First-principles data

| Crystal | Symmetry | Case | Method | Remark | Result |
|---|---|---|---|---|---|
| freestanding (100)-oriented ZrO₂ thin film 6 cation layers thick, cut from the ferroelectric orthorhombic Pca2_1 phase | - | polar along c, 1×2 lateral cell, bare faces, 2 Dy for Zr with 1 O vacancy per 51 Å², dopants in the innermost layers | r2SCAN+rVV10 | not checked against measurements; the doped film is only metastable | effective coordination number averaged over Dy sites 5.95; mean distance from Dy to its bonded neighbours 2.232 angstrom; mean Dy Bader charge 2.08 e; smallest dysprosium–dysprosium spacing 3.72 angstrom; d_min(Dy–V_O) 2.10 angstrom; avg. bond-vector change (far from dopants) 0.12 angstrom |
| SiO₂(101) (α-cristobalite, 4.9 single silanols/nm²) | - | reaction O-SiHCl2* + N2O → O-SiCl2(OH)* + N2 (oxidant's insertion; following O-H* + SiHCl3 → O-SiHCl2* + HCl; the grafted Si is bonded to one O of the surface), in-plane supercell area of 1.63 nm² | r2SCAN+rVV10 | not checked against measurements | energy of adsorption of the unreacted species (exothermic taken as negative) -0.28 eV; reaction energy with reactants and products at infinite separation -3.82 eV; reaction energy from separated reactants to separated products at the most favorable site found -4.22 eV; pre-desorption reaction energy E_rxn (vs. separated reactants) -3.94 eV; energy cost of releasing the product molecule from the surface into the gas phase 0.12 eV |
| hexagonal GaN | - | Ca_{Ga}-Vac_{N} associate, lowest-energy configuration for each charge state | DD-r2SCAN | not checked against measurements | charge-state transition level (+2/+1) referenced to the VBM 0.97 eV; ∂(ε(+2/+1) − E_VBM)/∂P -21 meV/GPa; rate of change with pressure of EC − ET for the (+2/+1) level 59 meV/GPa |
| loss of one H atom from adsorbed SiHCl₃ to the Cu(111) surface, leaving SiCl₃* and H* | - | - | r2SCAN+rVV10//rev-vdW-DF2 | not checked against measurements | energy change of the surface reaction, each species adsorbed on its own -0.78 eV |
| OH-terminated α-Al₂O₃(0001) with 15.3 bridging OH nm⁻² | - | band of the bend of OH bonded to two Al and Mo (mixed with the bend of OH bonded to two Al; the 4th highest in wavenumber of 4 such; one mode per cell) at the reacting site after the step O-H* + MoOCl4 → O-MoOCl3* + HCl, in-plane cell area of 1.4 nm² | r2SCAN+rVV10 | the product may have lower forms; less sure, as it couples to atoms that were held | contribution of the assigned motion to the band 41 % |
| decomposition of surface-bound CH₃OH to surface-bound CH₃O and H on Mo(110) with 12.5 coadsorbed CO per nm² | - | in-plane cell area 1.12 nm² | RPBE//rev-vdW-DF2 | - | reverse activation barrier from the separately adsorbed products 1.20 eV; ΔΔE_TS (covered − clean, each vs. gas phase) 1.60 eV |
| hydroxyl-covered β-Ga₂O₃(010) slab with 5.8 terminal and 5.8 bridging OH per nm² of surface | - | surface Ga atom (bonded to 5 O, and to O of the adsorbate; 1.8 Å below the adsorbate-free surface's top heavy atom) beside intact adsorbed MeOH, 0.73 nm⁻² coverage | PBEsol ΔSCF on r2SCAN+rVV10 geometries | its lab check passed, but had no case like this | Ga 2p3/2 binding energy shift relative to the substrate peak 0.10 eV |
| C | Fd3̄m | Naᵢ, 1E20 defects/cc, defect charge -1, free-carrier scattering off | PBEsol (partly with r2SCAN force constants) + T-matrix and Boltzmann transport | the same calculation in r2SCAN missed its lab check on dopants that give free carriers; from a small supercell, whose images affect the defect strongly | relative lowering of the 300 K lattice thermal conductivity 79 %; added lattice thermal resistivity Δ(1/κL) at room temperature 1.6 m K/kW |
| sixth transition state in the aqueous cleavage of the Si-N bond of Si(NH2)2F-NHSiH3 (a cluster model of silicon nitride) by HF2⁻ with NH4⁺ | - | 3 further explicit waters, etchant at 1 mol/L, its parts already together, associative path; at this point: Si-N breaks | ωB97M-V/SMD//B3LYP-D4 | - | Wiberg bond order (WBO) of the silicon–nitrogen bond to the leaving group 0.05 |
| wurtzite AlN | - | Ti_{Al}-Zr_{Al} associate, charge +1, spin 1/2, about Cs symmetry, nucleus: Al with 4 N at 1.87 to 1.90 Å, 3.16 Å from the atom with the most spin, mean of 2 alike | DD-PBE0 on HSE06 geometries | - | ²⁷Al quadrupolar coupling constant 2.16 MHz; Voronoi spin population of the atom 0.003 electrons |
| sinoite (Si₂N₂O) | - | Coᵢ, most stable configuration on the diffusion path | PBEsol | a rival form or path lies close; the supercell may bias an open shell's anisotropy; not checked against measurements | minimum principal component of the elastic dipole tensor for q = 0 (positive = expansive) -4.4 eV; middle principal value of the elastic dipole tensor Pij at q = 0 (positive = expands the crystal) -2.9 eV; largest principal value of the elastic dipole tensor in charge state 0 (positive for lattice expansion) -2.1 eV |
| interstitial hydrogen close to the interface between pseudomorphic In₀.₅Ga₀.₅P and GaAs(001) | - | distance from interface 1 7.1 Å into GaAs, charge +1 structure bonded to 1 As + 1 Ga, charge -1 structure bonded to 1 Ga | HISS | one site in one model; shallow levels aren't counted | stable charge state q at EF = EV (GaAs) 1 e; stable charge state for the Fermi level at the GaAs conduction band minimum -1 e |
| low-density non-crystalline InGaZnO₄ (mass density 5.24 g/cm³) | - | O atom (of those within 4 Å) whose 1s level changes most at an O vacancy (charge +2) | LAK ΔSCF on r2SCAN geometries | not checked against measurements; a learned potential made the glass; some sites aren't minima in HSE06; most sites include a lasting rearrangement of the glass | site-to-site variation (1σ) in the O 1s core-level shift across 35 sites 0.55 eV |
| hydroxylated (001) face of monoclinic-phase HfO₂ with bridge-bonded OH at an areal density of 7.6 nm⁻² | - | band of the bend of OH bonded to two Hf (the 4th highest in wavenumber of 5 such; 2 modes per cell) at the reacting site after the step O-H* + (O)2HfCl2* → (O)3HfCl* + HCl (earlier: HfCl4 binds at O-H and loses Cl as HCl, then the grafted group loses Cl as HCl to another O-H; one surface proton had also moved), in-plane cell area of 1.1 nm² | r2SCAN+rVV10 | not checked against measurements; the product may have lower forms | infrared band strength per cell for out-of-plane polarisation 34 km/mol |
| wet-chemical oxidation of the Ge-Ge bond in the germanium model cluster Ge(OH)₃-GeH₃ by aqueous H₂O₂ containing HF | - | +3 explicit H2O, [preassociated etchant] = 1 M, stepwise oxidation | PBE0-D3(BJ)/SMD//B3LYP-D4 | this method missed its lab check; the change with temperature is unreliable; B3LYP-D4 and ωB97M-V disagree, so the saddle may be misplaced; ωB97M-V's barriers for Ge and SiGe are far above those from measured etch rates | log10 of the Eyring rate constant per bond (s⁻¹) at 80 °C and 1 M preassociated etchant -6.8 |
| a-In-Ga-O (cation ratio In:Ga = 1:2) | - | Ga atom (bonded to 6 O; 2.52 Å from the defect) at interstitial H (charge +1; as a hydroxyl; nearest metals Ga at 2.4 Å, Ga at 2.5 Å, In at 3.0 Å, Ga at 3.2 Å and Ga at 3.3 Å) | r²SCAN | such values missed their lab check; a learned potential made the glass; includes a lasting rearrangement of the glass | ⁷¹Ga quadrupolar coupling constant C_Q 12.3 MHz; quadrupolar asymmetry 0.48 |